Simulation summary

Within transition-state theory on r2SCAN+rVV10, the reaction (O)2Si(SiCl3)Cl* + H2O → (O)2Si(SiCl3)(OH)* + HCl (co-reactant's ligand exchange; following O-H* + Si2Cl6 → O-Si(SiCl3)Cl2* + HCl and then O-H* + O-Si(SiCl3)Cl2* → (O)2Si(SiCl3)Cl* + HCl; the grafted Si is bonded to two O of the surface; SiCl3 = trichlorosilyl) on OH-functionalized amorphous SiO2 (4.1 groups/nm²) (simulation box cross-sectional area: 1.45 nm2) (remark: this method missed its lab check on barriers; a higher saddle may lie on the way; one patch of a glass that a learned potential made) is found to have a log10 of the rate constant of crossing the barrier in s⁻¹ (from the adsorbed state, 300 °C) of 5.4 and a log10 of the rate constant of crossing the barrier in s⁻¹ (from the adsorbed state, 400 °C) of 6.2.